{"compound": "NiZn3", "space_group": "P63/mmc", "method": "DFT (r2SCAN)", "calculated density [g/cm3]": 8.42, "energy relative to competing phases [meV atom⁻¹]": 34, "atomisation energy per atom [eV/atom]": 2.44, "total DOS at the Fermi energy [per eV per atom]": 0.37}
{"compound": "orthorhombic lithium europium arsenide (LiEuAs)", "space_group": "#62", "method": "DFT (r2SCAN)", "calculated density [g/cm3]": 5.91, "energy relative to competing phases [meV atom⁻¹]": -49, "atomisation energy per atom [eV/atom]": 3.42, "total DOS at the Fermi energy [per eV per atom]": 0.13}
{"compound": "monoclinic intermetallic Dy2Os2Sn", "space_group": "#15", "method": "DFT (PBEsol)", "calculated density [g/cm3]": 12.89, "energy relative to competing phases [meV atom⁻¹]": 143, "total DOS at the Fermi energy [per eV per atom]": 0.54}
{"compound": "orthorhombic intermetallic CaPdPb2", "space_group": "#63", "method": "DFT (r2SCAN)", "calculated density [g/cm3]": 9.23, "energy relative to competing phases [meV atom⁻¹]": -11, "atomisation energy per atom [eV/atom]": 3.51, "total DOS at the Fermi energy [per eV per atom]": 0.37}